First-principles data

Within DFT (PBEsol), diamond cubic elemental silicon (remark: doubtful: it includes the strain energy of another functional's geometry) is found to have a total energy per atom referenced to the hexagonal diamond (lonsdaleite) phase of -9.74 meV/atom. Within PET-MAD-S 1.6 (machine-learned potential), BC8 germanium is found to have a total energy per atom referenced to the hexagonal diamond (lonsdaleite) phase of 149.2 meV/atom.